Simulation summary

Crystal; Space group; Theory; Remark; Bulk/shear modulus ratio; P-wave velocity VP [km s⁻¹]; Transverse sound velocity [km s⁻¹]; Mean sound speed [km s⁻¹]; T_Debye [K]; Minimum phonon thermal conductivity [W m⁻¹ K⁻¹]
Pd9Ag2Au; P4/mmm; r2SCAN; metallic, and in good metals electrons carry most of the heat; 3.29; 4.33; 2.01; 2.27; 271; 0.75